Calculated properties

DFT (r2SCAN) predicts that Gd2W2O9 in P-1 (at 600 K) has a median free path (heat carriers) of 9.6 nm, a median speed (heat carriers) of 2.4 km/s and a median lifetime (heat carriers) of 3.5 ps. r²SCAN+rVV10 predicts that 3R-molybdenum ditelluride (temp. 300 K) has a median free path (heat carriers) of 94 nm, a median speed (heat carriers) of 2.3 km/s and a median lifetime (heat carriers) of 35 ps. r²SCAN+U gives FeCrTeO6 in P42nm (at 600 K) a median free path (heat carriers) of 40 nm, a median speed (heat carriers) of 4.1 km/s and a median lifetime (heat carriers) of 7.7 ps. DFT (r2SCAN) gives tetragonal neodymium oxytelluride (Nd2O2Te) in No. 139 (temp. 300 K) a median free path (heat carriers) of 15 nm, a median speed (heat carriers) of 2.3 km/s and a median lifetime (heat carriers) of 8.2 ps. r²SCAN+rVV10 gives rhombohedral ordered Cd0.5Zn0.5Se in No. 160 (temp. 300 K) a median free path (heat carriers) of 68 nm, a median speed (heat carriers) of 1.9 km/s and a median lifetime (heat carriers) of 36 ps. r²SCAN+U gives VO(SeO3) in P21/c (at 300 K) a median free path (heat carriers) of 18 nm, a median speed (heat carriers) of 3.2 km/s and a median lifetime (heat carriers) of 5.6 ps. DFT (r2SCAN) gives Cs2NaGaF6 in R-3m (at 300 K) a median free path (heat carriers) of 17 nm, a median speed (heat carriers) of 1.9 km/s and a median lifetime (heat carriers) of 8.4 ps. DFT (r2SCAN) predicts that Cs2NaErF6 double perovskite (temp. 300 K) has a median free path (heat carriers) of 17 nm, a median speed (heat carriers) of 1.8 km/s and a median lifetime (heat carriers) of 7.4 ps. DFT (r2SCAN) gives monoclinic AgHgAsS3 in No. 9 (temp. 300 K) a median free path (heat carriers) of 14 nm, a median speed (heat carriers) of 1.4 km/s and a median lifetime (heat carriers) of 8.0 ps. DFT (r2SCAN) gives rhombohedral CaIr(BO3)2 in No. 148 (temp. 300 K) a median free path (heat carriers) of 47 nm, a median speed (heat carriers) of 3.3 km/s and a median lifetime (heat carriers) of 12 ps. DFT (r2SCAN) predicts that orthorhombic La2InSbO7 in No. 74 (temp. 600 K) has a median free path (heat carriers) of 19 nm, a median speed (heat carriers) of 3.1 km/s and a median lifetime (heat carriers) of 4.3 ps. r²SCAN+U predicts that trigonal NiZrTeO6 in No. 163 (temp. 300 K) has a median free path (heat carriers) of 22 nm, a median speed (heat carriers) of 3.1 km/s and a median lifetime (heat carriers) of 6.5 ps. DFT (r2SCAN) gives bixbyite-type terbium(III) oxide (temp. 600 K) a median free path (heat carriers) of 67 nm, a median speed (heat carriers) of 2.6 km/s and a median lifetime (heat carriers) of 22 ps. r²SCAN+rVV10 predicts that Rb3InS3 in C2/m (at 300 K) has a median free path (heat carriers) of 16 nm, a median speed (heat carriers) of 1.7 km/s and a median lifetime (heat carriers) of 8.4 ps. DFT (r2SCAN) gives orthorhombic IrAsSe in No. 29 (temp. 600 K) a median free path (heat carriers) of 59 nm, a median speed (heat carriers) of 2.9 km/s and a median lifetime (heat carriers) of 19 ps. DFT (r2SCAN) predicts that NdPO4 in P21/c (at 600 K) has a median free path (heat carriers) of 9.5 nm, a median speed (heat carriers) of 2.8 km/s and a median lifetime (heat carriers) of 3.0 ps. DFT (r2SCAN) gives chalcopyrite BeSnAs2 (temp. 600 K) a median free path (heat carriers) of 100 nm, a median speed (heat carriers) of 2.4 km/s and a median lifetime (heat carriers) of 39 ps. DFT (r2SCAN) predicts that Ba4Cu3ScO9 in Pm-3n (at 600 K) has a median free path (heat carriers) of 16 nm, a median speed (heat carriers) of 2.9 km/s and a median lifetime (heat carriers) of 4.8 ps. DFT (r2SCAN) predicts that rhombohedral RBBF (RbBe2(BO3)F2) in No. 155 (temp. 300 K) has a median free path (heat carriers) of 4.7 nm, a median speed (heat carriers) of 3.6 km/s and a median lifetime (heat carriers) of 1.2 ps. DFT (r2SCAN) gives calcite-type indium borate in No. 167 (temp. 300 K) a median free path (heat carriers) of 54 nm, a median speed (heat carriers) of 3.3 km/s and a median lifetime (heat carriers) of 13 ps. r²SCAN+rVV10 predicts that monoclinic ordered ZrSe1.5S1.5 in No. 6 (temp. 600 K) has a median free path (heat carriers) of 30 nm, a median speed (heat carriers) of 2.4 km/s and a median lifetime (heat carriers) of 9.7 ps. r²SCAN+rVV10 predicts that tetragonal In2SnSe in No. 122 (temp. 300 K) has a median free path (heat carriers) of 97 nm, a median speed (heat carriers) of 1.7 km/s and a median lifetime (heat carriers) of 58 ps. r²SCAN+U predicts that TlFe3(SO4)2(OH)6 in R-3m (at 300 K) has a median free path (heat carriers) of 14 nm, a median speed (heat carriers) of 1.9 km/s and a median lifetime (heat carriers) of 8.0 ps. DFT (r2SCAN) gives orthorhombic RbPdAlF6 in No. 62 (temp. 300 K) a median free path (heat carriers) of 1.1 nm, a median speed (heat carriers) of 1.7 km/s and a median lifetime (heat carriers) of 0.62 ps.